Simulation summary

Crystal & Theory & Remark & H(TS) − H(separated reactants) at 298 K on the singlet (S = 0) surface [kJ mol⁻¹] \\
\hline
gas-phase proton-transfer reaction GaH(C$_{2}$H$_{5}$)$_{2}$ + H$_{2}$ → GaH$_{2}$(C$_{2}$H$_{5}$) + C$_{2}$H$_{6}$ & r2SCAN-D4//ωB97X-D3(BJ) & the same calculation in ωB97M-V missed its lab check on activation energies & 104.8 \\